r²SCAN with HSE06 band edges gives a chlorine-on-oxygen antisite (ClO) in ErBi2O4Cl (P4/mmm) (in the growth regime where the defect forms most readily) (remark: further charges may be stable) a formation energy at the VBM for charge state +1 of 0.01 eV. HSE06+SOC gives the In0.3125Al0.5Ga0.1875N–In0.1875Al0.5Ga0.3125N heterointerface, (0001) orientation, at the in-plane lattice constant of GaN (remark: this method failed a lab check: barrier for holes) a valence band offset ΔEv (positive if lower in the second layer) of 0.073 eV.